First-principles data

cubic ordered In₀.₂₅Al₀.₇₅P (space group #215), magnesium at an interstitial site (Mgᵢ), ordered alloy, chemical potentials referenced to the elemental phases
functional: rev-vdW-DF2 with HSE06 band edges
remark: a lower state may be missing; not checked against measurements
defect formation enthalpy with the Fermi energy at midgap: 1.15 eV
stable charge state q at midgap E_F: 2 e

cubic ordered Mg₀.₁₂₅Zn₀.₈₇₅Se (space group #216), manganese incorporated on the zinc sublattice (Mn_Zn), ordered alloy, 4-fold Se-coordinated 4b site, mean host bond length 2.47 Å, pure-element chemical potentials
functional: rev-vdW-DF2 with HSE06 band edges
remark: not checked against measurements
defect formation enthalpy with the Fermi energy at midgap: 0.61 eV
stable charge state q at midgap E_F: 0.00 e

1T-hafnium disulfide, gold incorporated on the hafnium sublattice (Au_Hf), chemical potentials referenced to the elemental phases
functional: r2SCAN+rVV10 with HSE06 band edges
remark: not checked against measurements
defect formation enthalpy with the Fermi energy at midgap: 6.74 eV
stable charge state q at midgap E_F: -1 e

zinc-blende cadmium sulfide, manganese at an interstitial site (Mnᵢ), chemical potentials referenced to the elemental phases
functional: r2SCAN with HSE06 band edges
remark: a lower state may be missing; not checked against measurements
defect formation enthalpy with the Fermi energy at midgap: -0.65 eV
stable charge state q at midgap E_F: 2 e

tetragonal ordered Mg₀.₅Zn₀.₅Se (space group #115), silver incorporated on the zinc sublattice (Ag_Zn), ordered alloy, chemical potentials referenced to the elemental phases
functional: r2SCAN+rVV10 with HSE06 band edges
remark: not checked against measurements
defect formation enthalpy with the Fermi energy at midgap: 1.82 eV
stable charge state q at midgap E_F: -1 e

InAlP2 (space group P-4m2), La on In's site, with the pure elements as reservoirs
functional: HSE06
remark: a hybrid suits this metal reservoir poorly; not checked against measurements
defect formation enthalpy with the Fermi energy at midgap: -0.67 eV
stable charge state q at midgap E_F: 0.00 e
defect formation energy ΔH_D,q (q = 0, E_F = E_V): -0.67 eV

α-arsenic triselenide, gold incorporated on the arsenic sublattice (Au_As), Wyckoff 4e, CN = 3 (Se), ⟨d⟩ = 2.43 Å, μ = μ(pure element) for each species
functional: r2SCAN+rVV10 with HSE06 band edges
remark: not checked against measurements
defect formation enthalpy with the Fermi energy at midgap: 1.36 eV
stable charge state q at midgap E_F: -1 e

monoclinic BiSbTe₃ (space group #10), cadmium incorporated on the bismuth sublattice (Cd_Bi), ordered alloy, chemical potentials referenced to the elemental phases
functional: rev-vdW-DF2 with HSE06 band edges
remark: an unsure finite-size correction; not checked against measurements
defect formation enthalpy with the Fermi energy at midgap: -0.11 eV
stable charge state q at midgap E_F: -1 e